compound, space group, case, functional, remark, result
orthorhombic NbCu₂, Immm, -, HISS, without LO-TO splitting, highest zone-center phonon 230 cm⁻¹
rhombohedral ZnGaAsS, R3m, "(0001) biaxial strain, ε = -0.8%", HSE06, -, theoretical band gap 1.84 eV